First-principles data

TiCd$_2$ (P4/nmm, no. 129)
functional: HSE06 hybrid DFT
theoretical band-gap energy: 0.00 eV

TaMoGe2Si2 (Amm2)
functional: AM05
N(E) within ~0.2 eV of E$_F$: 0.279 states/eV per atom

CdIn4P4Se (R3m)
functional: r2SCAN meta-GGA
density: 4.887 g/cm³
mean nearest-neighbour distance: 2.554 Å
lattice parameter along the a axis: 4.195 Å
unit-cell parameter c: 51.82 Å
average Cd-site bond length (4 nearest neighbors): 2.629 Å

SrTaP$_2$O$_8$ (C2/m, no. 12), under biaxial strain of -2% in the (001) plane
functional: PET-OMAD-S (machine-learned potential)
elastic strain energy: 3.706 meV per atom
average in-plane stress (tensile positive): -2.141 GPa

GaAl$_4$As$_4$P (I$\bar{4}$m2, no. 119)
functional: GFN1-xTB (tight binding)
elastic constant C$_{44}$: 40.22 GPa
isotropic Poisson ratio (VRH): 0.298
empirically estimated Vickers hardness: 4.595 GPa
polycrystalline P-wave velocity: 5.249 km/s
transverse acoustic velocity v$_T$ in polycrystalline form: 2.816 km/s
elastic Debye temperature θ$_D$: 334.1 K

NbRu₆Si₄W (#139)
functional: optB86b-vdW
N(E) within ~0.4 eV of E$_F$: 0.515 states/eV per atom
mixing energy relative to WRu$_3$Si$_2$ and NbRu$_3$Si$_2$ in the P4/mmm structure: -0.736 meV per atom

Ta2W3Mn (R-3m)
functional: DFT (PBEsol)
elastic constant C$_{13}$: 184.7 GPa
elastic constant C$_{33}$: 361.4 GPa
elastic constant C$_{44}$: 65.24 GPa
max. atomic spin moment m$_s$: 0.950 μB
isotropic Poisson ratio (VRH): 0.355
polycrystalline P-wave velocity: 4.712 km/s

titanium orthosilicate (F$\bar{4}$3m, no. 216), under biaxial strain of +3% in the (001) plane
functional: WC
theoretical band-gap energy: 3.85 eV